Simulation summary

α-cristobalite SiO2(101) with 4.9 single silanols per nm², band of the O-H stretch of weakly hydrogen-bonded OH bonded to Si (one mode per cell) at the reacting site before the step Ta-O-H* + HfCl4 → Ta-O-HfCl3* + HCl (earlier: TaCl5 binds at O-H and loses Cl as HCl, then H2O replaces the grafted group's Cl with OH, releasing HCl (four times)), 1.6 nm² cell by rev-vdW-DF2 (remark: not checked against measurements) => infrared intensity I_⊥ (per cell, field perpendicular to the surface plane) 16 km/mol